DFT results

MoP (space group P-6m2) was studied in DFT (PBEsol), where its formation energy equals -0.8 eV/atom.
Within PET-OMat-S (machine-learned potential), a neutral Si antisite on the Ge site in Ge3Si3N8 (space group R3, no. 146) (28-atom supercell, referenced to the pure elements) is found to have a formation energy of -2.5 eV.
Within DFT (LDA), SiGeC2O8 (space group P1) (remark: doubtful: it includes the strain energy of another functional's geometry) is found to have a formation energy of -1.8 eV/atom.
A (001) slab of Cu-Al compound CuAl5 (space group P2/m, no. 10) (13.3 Å thick film) was studied in EAM (force field), where its surface energy equals 0.9 J/m2.